Simulation summary

1. NdTe3 (neodymium tritelluride) [#63], 2D slab, number of layers: 2: HSE06+D3(BJ) (remark: doubtful: this k-mesh is coarse for a metal) work function φ 5.2 eV
2. Fe5Ni6Ge [#71], (001) face, 5.2 Å thick film: DFT (r2SCAN) work function φ 4.6 eV
3. Bi3Se3O [#176], (0001) face, 9.0 Å thick film: DFT (r2SCAN) work function φ 4.1 eV
4. ZrIn2, (001) slab, ca. 14 Å thick, outermost indium exchanged for tin: HISS work function φ 3.8 eV
5. MgYAl4 [#164], (10-10) face, 4.8 Å thick film: r²SCAN+rVV10+SOC work function φ 3.6 eV
6. La3Pd2Ag [#167], (11-20) face, 11.5 Å thick film: vdW-DF2 work function φ 3.1 eV
7. ZrTiAg, (101) slab, ca. 10 Å thick, outermost silver exchanged for gold: optB88-vdW work function φ 3.7 eV
8. LaScP [#139], (100) face, 4.2 Å thick film: r²SCAN+SOC work function φ 2.9 eV